Calculated properties

gas-phase dissociative ionization e⁻ + Cu(acac)(PF3) → Cu(acac) + PF3⁺ + 2 e⁻, acac: acetylacetonato by B2GP-PLYP-D3(BJ)//ωB97X-D3(BJ) (remark: not checked against measurements) -> reaction threshold energy from thermochemistry at 0 K 12.84 eV